Calculations on SiMe3(NMe2) adsorbed on bare bixbyite Y2O3(111) (molecular adsorption, coverage 0.52 nm⁻²) with ωB97M-V//r2SCAN+rVV10 (remark: not checked against measurements) yield a binding energy to the surface (negative if bound) of -1.44 eV. With vdW-DF2, we obtain for TiN(111) with a full layer of O in place of the next N layer, with adsorbed N2O (molecular adsorption, coverage 1.08 nm⁻²) (remark: not checked against measurements; an idealized termination; at best metastable, as a reacted form is lower in r2SCAN+rVV10) a binding energy to the surface (negative if bound) of -0.19 eV. Calculations on NO adsorbed on Al-terminated θ-CuAl2(001) with RPBE//rev-vdW-DF2 (remark: the same calculation in rev-vdW-DF2 missed its lab check; some starts fell apart, so it may be short-lived) yield a ΔE_ads (negative for stable adsorption) of -2.67 eV and a formation energy taking NH3(g), H2O(g) and H2(g) as reference states of 1.43 eV. Calculations on MeNH2 adsorbed on fluorinated α-Al2O3(0001), with 15.3 bridging F per nm² (coverage 0.73 per nm², intact) with rev-vdW-DF2//r2SCAN+rVV10 (remark: not checked against measurements) yield a binding energy to the surface (negative if bound) of -0.23 eV. Calculations on C2H6 adsorbed on Si(100)-(2×1) with one OH and one H per dimer, all OH on the same side of the row (molecular adsorption, coverage 0.85 nm⁻²) with rev-vdW-DF2//r2SCAN+rVV10 (remark: not checked against measurements) yield a binding energy to the surface (negative if bound) of -0.19 eV. With RPBE, we obtain for HCl adsorbate on a bare β-Mo2N(001) slab (molecular adsorption, coverage 0.69 nm⁻²) (remark: the same calculation in r2SCAN+rVV10 missed its lab check; the surface is metastable, as it has a lower form; at best metastable, as a reacted form is lower in r2SCAN+rVV10) a binding energy to the surface (negative if bound) of -0.05 eV. With ωB97M-V//r2SCAN+rVV10, we obtain for BCl3 adsorbed on amorphous Si2N2O with 1.7 NH2, 3.4 OH and 3.4 NH per nm² (coverage 0.85 per nm², intact) (remark: not checked against measurements; one small patch, and a learned potential made the glass; the surface is metastable, as it has a lower form; a bond of the surface opens) a binding energy to the surface (negative if bound) of -1.50 eV. Calculations on HCOOH adsorbed on Mo(110) precovered with 6.2 O per nm² (1.12 nm² cell) with RPBE//rev-vdW-DF2 (remark: the same calculation in rev-vdW-DF2 missed its lab check on clean surfaces; the layer rearranges into a higher form than its reference, and a lower one may exist) yield a ΔE_ads (negative for stable adsorption) of -0.10 eV and a shift in adsorption energy vs. the clean surface (positive if weaker) of 0.57 eV. With optB88-vdW//rev-vdW-DF2, we obtain for MoCl3 on tetragonal MoSi2(112) with Si termination (remark: the same calculation in rev-vdW-DF2 missed its lab check; some starts fell apart, so it may be short-lived) a ΔE_ads (negative for stable adsorption) of -4.70 eV and a formation energy relative to Mo(s), HCl(g) and H2(g) of -3.91 eV. Calculations on AlHI2* on Al-terminated Al3Ta(110) with rev-vdW-DF2 (remark: this method missed its lab check) yield a ΔE_ads (negative for stable adsorption) of -2.53 eV and a formation energy relative to Al(s), HI(g) and H2(g) of -3.96 eV. With r2SCAN+rVV10, we obtain for CO adsorbed on a free sheet of graphene (coverage 0.77 per nm², intact) a binding energy to the surface (negative if bound) of -0.13 eV. Calculations on SiMe2Cl2 adsorbed on bare C54-TiSi2(001) (molecular adsorption, coverage 0.64 nm⁻²) with optB88-vdW (remark: not checked against measurements; the thin slab distorts; the surface is metastable, as it has a lower form; at best metastable, as a reacted form is lower in r2SCAN+rVV10) yield a binding energy to the surface (negative if bound) of -0.95 eV. With r2SCAN+rVV10, we obtain for HCl adsorbed on bare α-quartz SiO2(0001) with siloxane-bridge termination (molecular adsorption, coverage 0.70 nm⁻²) (remark: not checked against measurements) a binding energy to the surface (negative if bound) of -0.21 eV. With rev-vdW-DF2, we obtain for hexafluorobutadiene adsorbed on bare Cu(111) (molecular adsorption, coverage 1.14 nm⁻²) (remark: the same calculation in r2SCAN+rVV10 missed its lab check) a binding energy to the surface (negative if bound) of -0.22 eV. With rev-vdW-DF2, we obtain for NH3 adsorbed on Ir(111), with a quarter layer of O in fcc hollows (2×2) (coverage 0.98 per nm², intact) (remark: not checked against measurements) a binding energy to the surface (negative if bound) of -1.57 eV. Calculations on PhSH adsorbed on bare RuO2(110) (molecular adsorption, coverage 0.85 nm⁻²) with vdW-DF2 (remark: the same calculation in r2SCAN+rVV10 missed its lab check; at best metastable, as a reacted form is lower in r2SCAN+rVV10) yield a binding energy to the surface (negative if bound) of -1.79 eV. With rev-vdW-DF2, we obtain for Co(acac)3 adsorbed on Co/Si-terminated CoSi(100) (acac: acetylacetonate) (remark: this method missed its lab check) a ΔE_ads (negative for stable adsorption) of -2.16 eV and a formation energy taking Co(s), CH4(g), H2O(g) and H2(g) as the reference states of 13.80 eV. Calculations on H2O on fluorinated cubic bixbyite In2O3(111) with F_br at 3.4 nm⁻² (molecular adsorption, coverage 0.56 nm⁻²) with RPA+rSE@PBEsol//r2SCAN+rVV10 (remark: not checked against measurements) yield a binding energy to the surface (negative if bound) of -1.12 eV. With r2SCAN+rVV10//rev-vdW-DF2, we obtain for NHNH(ads) on F-precovered Ru(0001) with an F areal density of 9.8 × 10^14 cm⁻² (simulation cell of 1.02 nm² in the surface plane) (remark: the same calculation in rev-vdW-DF2 missed its lab check on clean surfaces) a ΔE_ads (negative for stable adsorption) of -2.67 eV and a shift in adsorption energy vs. the clean surface (positive if weaker) of 0.20 eV. Calculations on EtCOOH adsorbed on β-Si3N4(0001) with 6.0 NH2 and 6.0 NH per nm² (molecular adsorption, coverage 0.67 nm⁻²) with ωB97M-V//r2SCAN+rVV10 (remark: not checked against measurements) yield a binding energy to the surface (negative if bound) of -0.71 eV. With RPBE-D3//r2SCAN+rVV10, we obtain for H2O adsorbed on the hydrogen-terminated Si0.5Ge0.5(100) surface with a (2×1) dimer reconstruction and a single H on each dimer atom (molecular adsorption, coverage 0.82 nm⁻²) (remark: not checked against measurements; one random arrangement of the alloy) a binding energy to the surface (negative if bound) of -0.20 eV. Calculations on AlEt3 adsorbed on a free monolayer of MoS2, with one top S in 16 missing (molecular adsorption, coverage 0.72 nm⁻²) with ωB97M-V//r2SCAN+rVV10 (remark: not checked against measurements; counts from the monomer, though the vapour can be largely dimers) yield a binding energy to the surface (negative if bound) of -0.93 eV. With RPBE-D3//r2SCAN+rVV10, we obtain for HNEtMe adsorbed on fluorinated monoclinic HfO2(-111), with 18.3 F per nm² (molecular adsorption, coverage 0.76 nm⁻²) (remark: not checked against measurements; the surface is metastable, as it has a lower form; a bond of the surface opens) a binding energy to the surface (negative if bound) of -1.50 eV. With rev-vdW-DF2, we obtain for NH2 adsorbed on bare Pt(111) (coverage 0.94 per nm², intact) (remark: the same calculation in r2SCAN+rVV10 missed its lab check) a binding energy to the surface (negative if bound) of -2.73 eV.